crystal & symmetry & case & theory & remark & result \\
\hline
trigonal Ge$_2$SbGaTe$_5$ & P3m1 & under biaxial strain of +3% in the (0001) plane, other dimensions fixed & rev-vdW-DF2 & doubtful & near-Fermi-level density of states (DOS, window half-width ≈ 0.2 eV) 0.279 states/eV per atom \\
rhombohedral In$_2$NAs & R3m & - & r2SCAN meta-GGA & - & near-Fermi-level density of states (DOS, window half-width ≈ 0.2 eV) 0.109 states/eV per atom \\
trigonal Cu$_3$Mg & P$\bar{3}$m1 & at 2 GPa & DFT-LDA & - & near-Fermi-level density of states (DOS, window half-width ≈ 0.2 eV) 0.299 states/eV per atom; average v$_F$ 9.551 10⁵ m/s \\
PtCu & Cmmm & - & DFT (PBE) & doubtful & near-Fermi-level density of states (DOS, window half-width ≈ 0.2 eV) 0.459 states/eV per atom \\